tetragonal Fe5CoNi2 in I4/mmm
functional: MACE-MPA-0 (machine-learned potential)
lowest ω_opt(Γ) (< 0 if imaginary): 115.5 1/cm

CsKVF2Br4 in I-4m2
functional: SevenNet-0 (machine-learned potential)
lowest ω_opt(Γ) (< 0 if imaginary): -26.84 1/cm

tetragonal Ti4Pt5Pd in P4/mmm
functional: DFT-PBEsol
lowest ω_opt(Γ) (< 0 if imaginary): 44.29 1/cm

C20H10N2 in P-1
functional: rVV10
lowest ω_opt(Γ) (< 0 if imaginary): 37.27 1/cm